Calculated properties

HSE06 gives a Bi_Sr^0 center (site 2 of 4) in tetragonal Sr10Bi4O3 in I4/mmm, no. 139 (34 atoms per supercell, pure elements as reference) (remark: doubtful: it includes the strain energy of another functional's geometry) an energy of formation of -0.7 eV.
r²SCAN-L gives a neutral Hf vacancy (site 2 of 4) in Hf4TaNb3N8 in Pm (32-atom cell, from the pure elements) (remark: doubtful: it includes the strain energy of another functional's geometry) an energy of formation of 3.4 eV.
GGA-PBEsol gives a V_Ag^0 center (8-fold site) in orthorhombic SrAg3Al2 in Cmcm, no. 63 (24 atoms per supercell, pure elements as reference) an energy of formation of 1.1 eV.
GGA-PBEsol predicts that a V_Be^0 center (10-fold site) in tetragonal Be12Mo in I4/mmm, no. 139 (molybdenum-rich, 52 atoms/cell) has an energy of formation of 1.6 eV.
r²SCAN gives a V_Mo^0 center (site 2 of 3) in a sheet of NbMo3S8 (36 atoms per supercell, pure elements as reference) an energy of formation of 7.3 eV.
GGA-PBEsol gives a V_Cr^0 center in tetragonal CrCo2Zn2 in I4/mmm, no. 139 (25 atoms per supercell, pure elements as reference) an energy of formation of 2.7 eV.
HSE06 predicts that a neutral Zn vacancy (8-fold site) in Sr3Zn8Ga3 in P-1 (28-atom cell, from the pure elements) (remark: doubtful: it includes the strain energy of another functional's geometry) has an energy of formation of 0.9 eV.
r²SCAN predicts that a neutral Cu-on-Ni antisite (5-fold site) in Ca2Ni3CuGa4 in P-4m2 (30-atom cell, from the pure elements) has an energy of formation of 0.3 eV.
GGA-PBEsol predicts that a neutral Al vacancy in Zr3CoPtNiAl3 in P3 (27-atom cell, from the pure elements) has an energy of formation of 3.0 eV.
r²SCAN predicts that a neutral Zn-on-Zr antisite (site 2 of 2) in ScZr4Zn5 in P4/mmm (40-atom cell, from the pure elements) has an energy of formation of 0.7 eV.
r²SCAN+rVV10 gives an In_Ga^0 center (site 1 of 2) in orthorhombic ordered In0.5Ga0.5N in Amm2, no. 38 (32 atoms per supercell, pure elements as reference) an energy of formation of 1.2 eV.
LDA gives a V_Te^0 center in monoclinic ordered InTe0.25S0.75 in Pm, no. 6 (32 atoms per supercell, pure elements as reference) (remark: doubtful: it includes the strain energy of another functional's geometry) an energy of formation of 1.6 eV.